Simulation summary

InGa$_{2}$AlSb$_{4}$ in Amm2 by PET-OMat-S (machine-learned potential) → lowest q = 0 optical phonon frequency ν$_{opt}$ (minus sign if imaginary) 31.35 cm-1, mean κ$_{lat}$ (T = 300 K) 11.44 W/m·K, mean κ$_{lat}$ of the monoisotopic crystal at room temperature 11.55 W/m·K
PdAuZn in Cm, -2.25% (001) biaxial strain by DFT (PBEsol) → lowest q = 0 optical phonon frequency ν$_{opt}$ (minus sign if imaginary) 81.97 cm-1
CaAgSiGe$_{2}$ in I4mm by PET-OMat-S (machine-learned potential) → lowest q = 0 optical phonon frequency ν$_{opt}$ (minus sign if imaginary) 81.19 cm-1
LiGaSeS in I212121 by DFT (PBEsol) → lowest q = 0 optical phonon frequency ν$_{opt}$ (minus sign if imaginary) 83.06 cm-1, ε$_{∞}$ (isotropic average) 5.550, long-wavelength refractive index n$_{∞}$ averaged over polarisation directions 2.356
Hg$_{3}$CdSe$_{2}$Te$_{2}$ in R3m by DFT (r2SCAN) → lowest q = 0 optical phonon frequency ν$_{opt}$ (minus sign if imaginary) 16.12 cm-1
BaCaF$_{2}$ in R$\bar{3}$m, [11$\bar{2}$0] axis strained uniaxially by +1.6% by DFT (r2SCAN) → lowest q = 0 optical phonon frequency ν$_{opt}$ (minus sign if imaginary) 108.1 cm-1
SrZnW2O8 in I-4 by SevenNet-l3i5 (machine-learned potential) → lowest q = 0 optical phonon frequency ν$_{opt}$ (minus sign if imaginary) -119.4 cm-1
In$_{3}$Al$_{2}$P$_{3}$Sb$_{2}$ in R3m, [11$\bar{2}$0], [0001] shear strain component = +2.25% by SevenNet-0 (machine-learned potential) → lowest q = 0 optical phonon frequency ν$_{opt}$ (minus sign if imaginary) 24.32 cm-1
NbP$_{2}$ (niobium diphosphide) in C2/m, [010] axis strained uniaxially by +2.4% by DFT (r2SCAN) → lowest q = 0 optical phonon frequency ν$_{opt}$ (minus sign if imaginary) 168.7 cm-1
La$_{2}$Al$_{3}$C in Imm2 by DFT (PBEsol) → lowest q = 0 optical phonon frequency ν$_{opt}$ (minus sign if imaginary) -104.7 cm-1
LuAl2Si2 in P-3m1, +0.8% biaxial strain in the (0001) plane by DFT (r2SCAN) → lowest q = 0 optical phonon frequency ν$_{opt}$ (minus sign if imaginary) 150.0 cm-1
Pb$_{2}$GeTe$_{2}$F$_{2}$ in P$\bar{4}$m2, in the Ba$_{2}$GeTe$_{2}$F$_{2}$ lattice by DFT (PBEsol) → lowest q = 0 optical phonon frequency ν$_{opt}$ (minus sign if imaginary) -56.41 cm-1